First-principles data

Task: estimate the GGA-PBE result for Au1 Ca1 In1 (F-43m) (wavelength: 633, thickness: 10).
Answer: CIELAB chroma 13, total solar absorptance of a smooth, flat surface 38 %, light transmittance τv for a 10-nm-thick layer 44 % and spectral bandwidth of optical hyperbolicity 0.00 eV

Q: What does GGA-PBEsol give for Na4AuHg (I422) (wavelength: 633, thickness: 10)?
A: The CIELAB chroma is 9, the total solar absorptance of a smooth, flat surface is 22 %, the T_vis (daylight, 10 nm thick film) is 63 %, the spectral bandwidth of optical hyperbolicity is 0.00 eV and the variation of reflectance R with polarisation at 633 nm is 20 points.

Q: What does r2SCAN+rVV10 give for Ba1 Cu1 (P6_3/mmc)?
A: The CIELAB chroma is 16, the L* is 80, the a* value is 4, the b* component in CIE L*a*b* color space is 16, the minimum plasma frequency over polarization directions is 2.70 eV and the total solar absorptance of a smooth, flat surface is 41 %.

Task: estimate the GGA-PBEsol result for Au2 Ca1 (P6/mmm) (wavelength: 633, thickness: 10).
Answer: CIELAB chroma 23, total solar absorptance of a smooth, flat surface 39 %, T_vis (daylight, 10 nm thick film) 44 %, spectral bandwidth of optical hyperbolicity 0.39 eV and variation of reflectance R with polarisation at 633 nm 42 points

Task: estimate the r²SCAN result for Ga1 Hf1 Mo8 (R-3m) (wavelength: 633, thickness: 10).
Answer: CIELAB chroma 1, total solar absorptance of a smooth, flat surface 36 %, light transmittance τv for a 10-nm-thick layer 13 % and spectral bandwidth of optical hyperbolicity 0.00 eV

Q: What does GGA-PBEsol give for Pd1 Tl1 (P6/mmm) (wavelength: 633, thickness: 10)?
A: The CIELAB chroma is 7, the total solar absorptance of a smooth, flat surface is 32 %, the light transmittance τv for a 10-nm-thick layer is 26 % and the spectral bandwidth of optical hyperbolicity is 0.00 eV.

Task: estimate the GGA-PBE result for Cu4 Sc1 Zn1 (F-43m) (wavelength: 633, thickness: 10).
Answer: CIELAB chroma 7, total solar absorptance of a smooth, flat surface 35 %, T_vis (daylight, 10 nm thick film) 26 %, spectral bandwidth of optical hyperbolicity 0.00 eV, variation of reflectance R with polarisation at 633 nm 0 points and ⟨σ_abs⟩/V over the 400–700 nm band for a small sphere in H₂O 17.4 μm² per μm³

Task: estimate the r²SCAN result for Nb5Mo4Pd (P4/mmm) (wavelength: 633, thickness: 10).
Answer: CIELAB chroma 5, total solar absorptance of a smooth, flat surface 33 %, T_vis (daylight, 10 nm thick film) 17 %, spectral bandwidth of optical hyperbolicity 0.00 eV, variation of reflectance R with polarisation at 633 nm 3 points and ⟨σ_abs⟩/V over the 400–700 nm band for a small sphere in H₂O 11.2 μm² per μm³

Task: estimate the r2SCAN+rVV10 result for Zr2SnN (P63/mmc) (wavelength: 633, thickness: 10).
Answer: CIELAB chroma 4, total solar absorptance of a smooth, flat surface 39 %, T_vis (daylight, 10 nm thick film) 22 %, spectral bandwidth of optical hyperbolicity 0.00 eV and variation of reflectance R with polarisation at 633 nm 1 points

Task: estimate the r²SCAN result for Al2 Ge3 Mo1 Rh2 (P-1) (wavelength: 633, thickness: 10).
Answer: CIELAB chroma 2, total solar absorptance of a smooth, flat surface 53 %, T_vis (daylight, 10 nm thick film) 27 %, spectral bandwidth of optical hyperbolicity 0.00 eV and variation of reflectance R with polarisation at 633 nm 6 points

Q: What does GGA-PBEsol give for Mg1 Ni1 Sb1 (Pnma) (wavelength: 633, thickness: 10)?
A: The CIELAB chroma is 7, the total solar absorptance of a smooth, flat surface is 49 %, the T_vis (daylight, 10 nm thick film) is 30 %, the spectral bandwidth of optical hyperbolicity is 0.00 eV, the variation of reflectance R with polarisation at 633 nm is 5 points and the a* − b* is 2.

Q: What does r²SCAN give for BaCuAg (P-6m2) (wavelength: 633, thickness: 10)?
A: The CIELAB chroma is 8, the total solar absorptance of a smooth, flat surface is 44 %, the T_vis (daylight, 10 nm thick film) is 41 %, the spectral bandwidth of optical hyperbolicity is 0.00 eV and the variation of reflectance R with polarisation at 633 nm is 26 points.

Task: estimate the GGA-PBEsol result for In1 Mg2 (I4_1/amd) (wavelength: 300, thickness: 10).
Answer: CIELAB chroma 1, total solar absorptance of a smooth, flat surface 13 %, T_vis (daylight, 10 nm thick film) 18 %, spectral bandwidth of optical hyperbolicity 0.00 eV and variation of reflectance R with polarisation at 300 nm 2 points

Task: estimate the GGA-PBEsol result for Mg3Zn5B (P-62m) (wavelength: 633, thickness: 10).
Answer: CIELAB chroma 3, total solar absorptance of a smooth, flat surface 22 %, T_vis (daylight, 10 nm thick film) 24 %, spectral bandwidth of optical hyperbolicity 0.00 eV and variation of reflectance R with polarisation at 633 nm 4 points

Task: estimate the GGA-PBEsol result for Mg2 Ni1 Pd1 (Fm-3m) (wavelength: 633, thickness: 10).
Answer: CIELAB chroma 6, total solar absorptance of a smooth, flat surface 30 %, T_vis (daylight, 10 nm thick film) 35 %, spectral bandwidth of optical hyperbolicity 0.00 eV, variation of reflectance R with polarisation at 633 nm 0 points and ⟨σ_abs⟩/V over the 400–700 nm band for a small sphere in H₂O 23.1 μm² per μm³

Task: estimate the GGA-PBEsol result for Al2 Pt2 Sr1 (I4/mmm) (wavelength: 633, thickness: 10).
Answer: CIELAB chroma 22, total solar absorptance of a smooth, flat surface 31 %, T_vis (daylight, 10 nm thick film) 39 %, spectral bandwidth of optical hyperbolicity 0.00 eV and variation of reflectance R with polarisation at 633 nm 8 points